PdV2S2Se4 [C2/m], neutral Se vacancy (3-fold site), 27-atom cell
functional: rVV10
mean outward shift of the defect site's first shell of neighbours: 0.099 Å
largest shift of a host atom: 0.227 Å

cubic Cu3In7 [Im-3m], neutral Cu monovacancy (V(Cu)), supercell size: 40 atoms
functional: DFT (r2SCAN)
mean outward shift of the defect site's first shell of neighbours: -0.066 Å
largest shift of a host atom: 0.129 Å

Sc4Ru3Pd [P4/mmm], neutral Pd vacancy, 32-atom cell
functional: DFT (r2SCAN)
mean outward shift of the defect site's first shell of neighbours: -0.049 Å
largest shift of a host atom: 0.049 Å

monoclinic PtS2O8 [C2/m], neutral O monovacancy (V(O)) (site 3 of 3), supercell size: 33 atoms
functional: r2SCAN+D3(BJ)
mean outward shift of the defect site's first shell of neighbours: -0.128 Å
largest shift of a host atom: 0.405 Å

ZrTiCSe [P63mc], neutral C vacancy, 32-atom cell
functional: DFT (r2SCAN)
mean outward shift of the defect site's first shell of neighbours: 0.092 Å
largest shift of a host atom: 0.137 Å

trigonal ordered Ta0.25Nb0.75Co2 [P3m1], neutral Co-on-Nb antisite defect (Co(Nb)) (next to 12 Co, 3 Nb and 1 Ta), supercell size: 36 atoms
functional: DFT (r2SCAN)
mean outward shift of the defect site's first shell of neighbours: -0.045 Å
largest shift of a host atom: 0.152 Å

tetragonal ordered AgGa0.5Al0.5Se2 [I-4], neutral Ag-on-Al antisite defect (Ag(Al)), supercell size: 32 atoms
functional: DFT (r2SCAN)
mean outward shift of the defect site's first shell of neighbours: 0.163 Å
largest shift of a host atom: 0.171 Å

monoclinic In5AlAs3Sb3 [Pm], neutral In monovacancy (V(In)) (site 2 of 5), supercell size: 24 atoms
functional: DFT (r2SCAN)
mean outward shift of the defect site's first shell of neighbours: -0.295 Å
largest shift of a host atom: 0.500 Å

tetragonal TaAu2Cu [P4/mmm], neutral Ta-on-Cu antisite defect (Ta(Cu)), supercell size: 32 atoms
functional: DFT (r2SCAN)
mean outward shift of the defect site's first shell of neighbours: 0.011 Å
largest shift of a host atom: 0.035 Å

Hf3Sn2Se5Te5 [P1], neutral Se vacancy (site 5 of 5), 30-atom cell
functional: r2SCAN+D3(BJ)
mean outward shift of the defect site's first shell of neighbours: 0.358 Å
largest shift of a host atom: 0.451 Å

pašavaite (Pd3Pb2Te2), neutral Pd monovacancy (V(Pd)) (9-fold site), supercell size: 28 atoms
functional: DFT (r2SCAN)
mean outward shift of the defect site's first shell of neighbours: -0.063 Å
largest shift of a host atom: 0.157 Å

tetragonal La2Rh4AuAs3 [P-4m2], neutral La-on-Rh antisite defect (La(Rh)) (site 2 of 3), supercell size: 30 atoms
functional: DFT (r2SCAN)
mean outward shift of the defect site's first shell of neighbours: 0.329 Å
largest shift of a host atom: 0.449 Å

Pd14AuBi [P4/mmm], neutral Bi-on-Pd antisite (site 5 of 5), 32-atom cell
functional: DFT (r2SCAN)
mean outward shift of the defect site's first shell of neighbours: 0.046 Å
largest shift of a host atom: 0.205 Å

monoclinic Ti3SiO8 [P2/m], neutral Ti-on-Si antisite defect (Ti(Si)), supercell size: 48 atoms
functional: DFT (r2SCAN)
mean outward shift of the defect site's first shell of neighbours: 0.133 Å
largest shift of a host atom: 0.149 Å

trigonal K2AgVCl6 [P-3m1], neutral Ag-on-K antisite defect (Ag(K)), supercell size: 30 atoms
functional: DFT (r2SCAN)
mean outward shift of the defect site's first shell of neighbours: -0.106 Å
largest shift of a host atom: 0.793 Å

monoclinic CsSnF2Br [Cm], neutral Sn monovacancy (V(Sn)), supercell size: 35 atoms
functional: DFT (PBEsol)
mean outward shift of the defect site's first shell of neighbours: 1.327 Å
largest shift of a host atom: 2.032 Å